monoclinic hafnium oxide in P2<sub>1</sub>/c, indium-for-hafnium substitution paired with a nitrogen-for-oxygen substitution, charge-state-specific ground-state geometry by HSE06 hybrid DFT (remark: the supercell may bias an open shell's anisotropy; not checked against measurements) -> lowest diagonal component of the elastic dipole tensor in its principal axes, for charge state +1 and a Fermi level at the valence band edge (positive if it swells the crystal) 2.9 eV, intermediate principal value of the elastic dipole tensor (positive = expansive) for charge state +1, Fermi level at the VBM 6.7 eV, largest eigenvalue of the defect force-dipole tensor at charge +1, with the Fermi level at the valence band edge (positive when the defect expands the lattice) 12.3 eV